r2SCAN with spin–orbit coupling run on orthorhombic SrPtIn [#62], r2SCAN structure, axes b < a < c finished: ballistic conductance per area (across the (111) plane) = 0.430 ×10¹⁵ S/m²
DFT (r2SCAN) run on amorphous phase of In-Ga-Zn-O with 4:1:1 cation stoichiometry, O atom (bonded to 2 In and 1 Ga at 1.99 to 2.12 Å), defect-free, quenched sample 1 (remark: such values missed their lab check; a learned potential made the glass) finished: quadrupole coupling C_Q of ¹⁷O = 3.94 MHz, field-gradient asymmetry η = 0.19
HSE06 on r2SCAN geometries run on hexagonal BeO (beryllium oxide) [#186], twin-like I3 (T2) stacking fault on (0001) planes (remark: not checked against measurements) finished: fault energy = 84.7 mJ/m²
transition-state theory on rev-vdW-DF2//r2SCAN+rVV10 run on clean (111) surface of platinum, MoO2Cl2 adsorbed on a full inhibitor layer of butanethiol (bound by BuSH → C4H9S* + ½ H2; 5.4 per nm²), less one molecule per cell,, 1.67 nm² cell, gas at 10 Pa (remark: not checked against measurements; it binds more strongly between the inhibitors; rates may be too high at low temperature; the adsorbed precursor is ionized, so this holds only at about one per cell; with estimated vibrations) finished: log10 of the equilibrium fractional coverage by the intact molecule, ignoring reactions (400 °C) = -6.2